1. Sr2MgO2(SO4) (Pmma, no. 51): DFT (r2SCAN) ρ 4.20 g/cm³
2. Hf6Si (I4/mcm), no spin: DFT (r2SCAN) ρ 12.40 g/cm³, cohesive energy E_c 6.37 eV per atom, electronic density of states at the Fermi level N(E_F) 0.79 per eV per atom
3. TiW4Si3 (I4/mcm), (112) surface: DFT (r2SCAN) surface energy σ 2.4 J m-2
4. Co5TeO8 (R-3m, no. 166): r2SCAN+U+rVV10 maximum local moment m_max 2.55 Bohr magnetons, magnetic polarization J 0.22 T, ferromagnetic stabilization energy relative to the lowest competing magnetic order -27.1 meV per magnetic atom
5. RuTaO5 (P21/c, no. 14): DFT (r2SCAN) net magnetization 0.0 μ_B/atom
6. ordered Sn0.25Si0.75 (P2/m, no. 10): DFT (r2SCAN) net magnetization 0.0 μ_B/atom
7. LaScHfO5 (P21, no. 4): DFT (r2SCAN) formation energy from the elements -3.8 eV per atom
8. PdZrF8 (P-1): r2SCAN+rVV10 net magnetization 0.0 μ_B/atom